Calculated properties

GaAs:Ca (F-43m, N_Ca = 3.4×10²⁰ cm⁻³, 1.56% of Ga sites), neutral dopants in a periodic supercell, undoped r2SCAN lattice parameters, without SOC / LAK on r2SCAN geometries (remark: the same calculation in HSE06 missed its lab check) / Moss–Burstein shift from rigid-band doping of the pure host to the same hole concentration: 0.281 eV / optical effective mass m*_opt (undoped host, rigid bands, same hole concentration): 0.410 m_0 / bare plasma energy for the same number of holes in the rigid bands of the undoped host: 1.07 eV
InP:Hg (F-43m, N_Hg = 3.1×10²⁰ cm⁻³, 1.56% of In sites), non-SOC calculation, ordered array of charge-neutral dopants, undoped r2SCAN+rVV10 cell parameters / DFT-r2SCAN (remark: the same calculation in HSE06 missed its lab check) / Moss–Burstein shift from rigid-band doping of the pure host to the same hole concentration: 0.214 eV / optical effective mass m*_opt (undoped host, rigid bands, same hole concentration): 0.496 m_0 / bare plasma energy for the same number of holes in the rigid bands of the undoped host: 0.923 eV
Ge (Fd-3m) with Zn on 3.12% of the Ge sites (1.4×10²¹ cm⁻³), periodic array of neutral dopants, at the undoped r2SCAN lattice, no spin-orbit coupling, conduction band edge taken at L / DFT-r2SCAN (remark: the same calculation in HSE06 missed its lab check) / Moss–Burstein shift from rigid-band doping of the pure host to the same hole concentration: 1.310 eV / optical effective mass m*_opt (undoped host, rigid bands, same hole concentration): 0.359 m_0 / bare plasma energy for the same number of holes in the rigid bands of the undoped host: 3.24 eV
β-Ga2O3 (C2/m) containing Ti_Ga defects at 6.3×10²⁰ cm⁻³ (1.67% of all Ga sites), dopants: neutral and periodic, site neighbors: 6 O, lattice: undoped r2SCAN, SOC: off / DFT-r2SCAN (remark: the same calculation in HSE06 missed its lab check; dopant states pin the Fermi level, so the carrier count is an estimate) / Burstein–Moss shift ΔEBM (undoped host, rigid bands, same electron concentration): 0.319 eV / optical mass for the same number of electrons added to the frozen bands of the undoped host: 0.305 m_0 / unscreened plasmon energy of the undoped host at matched electron density in the rigid-band approximation (RBA): 0.738 eV
InGaZnO4 (space group R3m) with 6.25% W substitution on the Zn sublattice (7.7×10²⁰ cm⁻³), Ga and Zn separated into different layers, periodic neutral dopants, undoped r2SCAN lattice parameters, site sym. 3m, w/o SOC / TASK on r2SCAN geometries (remark: the same calculation in HSE06 missed its lab check) / Burstein–Moss shift ΔEBM (undoped host, rigid bands, same electron concentration): 1.362 eV / optical mass for the same number of electrons added to the frozen bands of the undoped host: 0.507 m_0 / unscreened plasmon energy of the undoped host at matched electron density in the rigid-band approximation (RBA): 2.04 eV
ZnTe:Na (F-43m, N_Na = 5.6×10²⁰ cm⁻³, 3.12% of Zn sites), non-SOC calculation, ordered array of charge-neutral dopants, undoped r2SCAN+rVV10 cell parameters / LAK on r2SCAN geometries (remark: the same calculation in HSE06 missed its lab check) / Moss–Burstein shift from rigid-band doping of the pure host to the same hole concentration: 0.291 eV / optical effective mass m*_opt (undoped host, rigid bands, same hole concentration): 0.528 m_0 / bare plasma energy for the same number of holes in the rigid bands of the undoped host: 1.21 eV
ZnSe:Na (F-43m, N_Na = 6.9×10²⁰ cm⁻³, 3.12% of Zn sites), neutral dopants in a periodic supercell, undoped r2SCAN lattice parameters, without SOC / HSE06 on r2SCAN geometries (remark: this method missed its lab check) / Moss–Burstein shift from rigid-band doping of the pure host to the same hole concentration: 0.279 eV / optical effective mass m*_opt (undoped host, rigid bands, same hole concentration): 0.672 m_0 / bare plasma energy for the same number of holes in the rigid bands of the undoped host: 1.19 eV
Zn2SnO4 (P4122) with Al on 6.25% of the Zn sites (1.5×10²¹ cm⁻³), periodic array of neutral dopants, site beside 6 O, at the undoped r2SCAN lattice, site symmetry 2, no spin-orbit coupling / DFT-r2SCAN (remark: the same calculation in HSE06 missed its lab check) / Burstein–Moss shift ΔEBM (undoped host, rigid bands, same electron concentration): 1.375 eV / optical mass for the same number of electrons added to the frozen bands of the undoped host: 0.471 m_0 / unscreened plasmon energy of the undoped host at matched electron density in the rigid-band approximation (RBA): 2.13 eV
GaSb (F-43m) with S on 3.12% of the Sb sites (5.5×10²⁰ cm⁻³), periodic array of neutral dopants, at the undoped r2SCAN+rVV10 lattice, no spin-orbit coupling / LAK on r2SCAN geometries (remark: the same calculation in HSE06 missed its lab check) / Burstein–Moss shift ΔEBM (undoped host, rigid bands, same electron concentration): 0.501 eV / optical mass for the same number of electrons added to the frozen bands of the undoped host: 0.178 m_0 / unscreened plasmon energy of the undoped host at matched electron density in the rigid-band approximation (RBA): 2.06 eV
CdTe:As (F-43m, N_As = 2.3×10²⁰ cm⁻³, 1.56% of Te sites), non-SOC calculation, ordered array of charge-neutral dopants, undoped r2SCAN+rVV10 cell parameters / LAK on r2SCAN geometries (remark: the same calculation in HSE06 missed its lab check) / Moss–Burstein shift from rigid-band doping of the pure host to the same hole concentration: 0.164 eV / optical effective mass m*_opt (undoped host, rigid bands, same hole concentration): 0.604 m_0 / bare plasma energy for the same number of holes in the rigid bands of the undoped host: 0.718 eV
γ-InSe (R3m) with Zn on 3.12% of the In sites (5.3×10²⁰ cm⁻³), bulk layered crystal, periodic array of neutral dopants, site beside 3 Se and 1 In (in its layer's lower half, along z), at the undoped r2SCAN+rVV10 lattice, site symmetry 3m, no spin-orbit coupling / r2SCAN on r2SCAN+rVV10 geometries (remark: the same calculation in HSE06 missed its lab check; another form is close in energy, and other methods may prefer it) / Moss–Burstein shift from rigid-band doping of the pure host to the same hole concentration: 0.611 eV / optical effective mass m*_opt (undoped host, rigid bands, same hole concentration): 0.548 m_0 / bare plasma energy for the same number of holes in the rigid bands of the undoped host: 1.16 eV
CdTe (F-43m) with Na on 6.25% of the Cd sites (9.0×10²⁰ cm⁻³), periodic array of neutral dopants, at the undoped r2SCAN+rVV10 lattice, no spin-orbit coupling / TASK on r2SCAN geometries (remark: the same calculation in HSE06 missed its lab check) / Moss–Burstein shift from rigid-band doping of the pure host to the same hole concentration: 0.362 eV / optical effective mass m*_opt (undoped host, rigid bands, same hole concentration): 0.640 m_0 / bare plasma energy for the same number of holes in the rigid bands of the undoped host: 1.39 eV